1. AlN with 33.3% cation-site Sc doping in the layered-hexagonal (h-BN-type) phase, layers held planar, clamped to the wurtzite phase's (0001) plane at -2% biaxial strain, one quasi-random Al32Sc16N48 cell: r2SCAN+rVV10 (remark: not checked against measurements) lattice constant a 3.196 Å, lattice constant c 4.584 Å
2. rutile-type TiO<sub>2</sub>–HfO<sub>2</sub> superlattice with (001) interfaces, 3 and 3 cation planes in turn, stress-free, space group Amm2, the ideal rutile cell's axes a ≤ b: DFT-LDA (remark: not checked against measurements; functionals give different space groups) lattice constant a 4.680 Å, lattice constant b 4.680 Å, lattice constant c 3.061 Å, volume per formula unit 33.52 Å³, largest deviation of a cell angle from 90° 0.3 degrees